Calculated properties

In the lab, BeTe (F-43m) shows a bulk modulus of 66.8 GPa. r²SCAN gives wurtzite beryllium telluride (P6_3mc, hexagonal) a bulk elastic modulus of 59 GPa.

r²SCAN predicts that RaAcGaO4 (I4mm) has a bulk elastic modulus of 123 GPa.

As measured, WC (P-6m2) has a bulk modulus of 384 GPa (WC type). r²SCAN gives alpha-tungsten carbide a bulk elastic modulus of 405 GPa.

r²SCAN predicts that rhombohedral ordered Mg0.5Zn0.5O (R-3m, rhombohedral) has a bulk elastic modulus of 179 GPa.

r²SCAN gives cubic hafnium oxysulfide (P2_13, cubic) a bulk elastic modulus of 151 GPa.

r²SCAN predicts that monoclinic lithium platinate (C2/m, monoclinic) has a bulk elastic modulus of 117 GPa.

r²SCAN predicts that tetragonal CuPN2 (I-42d, tetragonal) has a bulk elastic modulus of 222 GPa.